With r²SCAN, we obtain for trigonal Cd$_{5}$HgS$_{2}$Se$_{4}$ (P3, trigonal) a theoretical maximum gap around the Fermi energy of 0.888 eV and a theoretical ε(lowest unoccupied) − ε(highest occupied) of 0.888 eV.